With r²SCAN+rVV10 and r²SCAN, we obtain for TaAg3Te2Se2 (Cmm2, no. 35) a frequency of the strongest Raman-active phonon of 182 cm-1, an area percentage of the strongest Raman peak of 21, a scattering efficiency of the strongest Raman line of 1000 ×10⁻⁹ per cm per sr, a Raman scattering efficiency dS/dΩ summed over all modes of 4900 ×10⁻⁹ per cm per sr and a mean ε_∞ of 5.98.
Calculations on BiBa4SbO (I4mm, no. 107) with r²SCAN+rVV10 and r²SCAN yield a frequency of the strongest Raman-active phonon of 70 cm-1, an area percentage of the strongest Raman peak of 35, a scattering efficiency of the strongest Raman line of 1200 ×10⁻⁹ per cm per sr, a Raman scattering efficiency dS/dΩ summed over all modes of 3600 ×10⁻⁹ per cm per sr and a mean ε_∞ of 8.36.